{"formula": "MgCs₂H₄", "sg": "Pnma", "xc": "r2SCAN+rVV10", "crystallographic density D_x [g cm⁻³]": 3.10, "formation energy with respect to competing phases [meV atom⁻¹]": 13, "energy of cohesion [eV/atom]": 2.17}
{"formula": "Li2SnGeO4", "sg": "C2", "xc": "r2SCAN meta-GGA", "calculated bandgap energy [eV]": 2.94}
{"formula": "tetragonal PdO", "sg": "P42/mmc", "xc": "HSE06 hybrid DFT", "calculated bandgap energy [eV]": 0.91, "lab value": "band gap = 1.0 eV"}
{"formula": "ZnCdLi₂P₂", "sg": "R3m", "xc": "HSE06 hybrid DFT", "calculated smallest direct band-gap energy E_g,dir [eV]": 1.81}
{"formula": "GeF₂", "sg": "P2₁2₁2₁", "xc": "HSE06 hybrid DFT", "calculated bandgap energy [eV]": 5.23}
{"formula": "NaSn2As2", "sg": "R-3m", "xc": "r2SCAN+rVV10", "smallest eigenvalue of the plasma frequency tensor [eV]": 1.96, "flat-surface absorptance averaged over the solar spectrum [%]": 59, "plasmonic quality factor −ε_1/ε_2 at 1550 nm": 0.00, "reflectance at 1550 nm [%]": 31, "visible light transmittance of a film 10 nm thick [%]": 30, "ΔR between polarizations at 1550 nm [points]": 2}
{"formula": "YRh2Ge2", "sg": "I4/mmm", "xc": "r2SCAN meta-GGA", "E_f [eV/atom]": -0.96}
{"formula": "KSnAsTe", "sg": "Pca21", "xc": "r2SCAN meta-GGA", "calculated smallest direct band-gap energy E_g,dir [eV]": 1.40}
{"formula": "BiWO3", "sg": "Pm-3m", "xc": "r2SCAN, from the Fermi surface", "⟨ω_p⟩ [eV]": 4.76}
{"formula": "BeKAs", "sg": "C2/m", "xc": "HSE06 hybrid DFT", "E_f [eV/atom]": -0.49}
{"formula": "ZnRaSbP", "sg": "P4/nmm", "xc": "r2SCAN+rVV10, for the best-conducting or the mean polarisation", "ħω_p of the lowest plasmon (most conductive polarisation or polarisation average) [eV]": 11.56}
{"formula": "RbBiS2", "sg": "R-3m", "xc": "r2SCAN+rVV10", "crystallographic density D_x [g cm⁻³]": 5.25, "formation energy with respect to competing phases [meV atom⁻¹]": -54, "energy of cohesion [eV/atom]": 3.32}
{"formula": "PbGe₂Br₃Cl₃", "sg": "P3", "xc": "optB86b-vdW", "magnetic moment [μB per atom]": 0.00}
{"formula": "VRbTeO₆", "sg": "P1", "xc": "r2SCAN meta-GGA", "remark": "without LO-TO splitting", "highest-frequency Γ mode without LO–TO splitting [cm^-1]": 988}
{"formula": "TaAs", "sg": "I4₁md", "xc": "PBEsol, fully quasi-harmonic", "fully quasi-harmonic average linear thermal expansivity at 300 K using the PBEsol functional [ppm/K]": 6.2}
{"formula": "LiNH₃I", "sg": "Cmc2₁", "xc": "vdW-DF3-opt2", "crystallographic density D_x [g cm⁻³]": 2.65, "formation energy with respect to competing phases [meV atom⁻¹]": -56}